interstitial H in a-InGaZnO4 at a reduced density of 5.53 g/cm³, site-averaged value / HSE06 (relaxed in HSE06) + transition-state theory with r2SCAN prefactors (remark: a learned potential made the glass; not checked against measurements; in r2SCAN it would probably ionise first at some sites) / log10 of the jump rate in Hz at 100 °C, lowest-barrier H hop between metal neighbours, charge state -1: 1.6 / log10 of the jump rate in Hz at 250 °C, lowest-barrier H hop between metal neighbours, charge state -1: 4.9 / log10 of the jump rate in Hz at 400 °C, lowest-barrier H hop between metal neighbours, charge state -1: 6.7